DFT results

Q: What does r2SCAN+rVV10 give for the V_S⁰ defect (next to 3 Mo) in NbMo₃S₃Se₅ [Cm] (24-atom host supercell, chemical potentials taken from the elemental phases)?
A: The formation energy is 3.64 eV.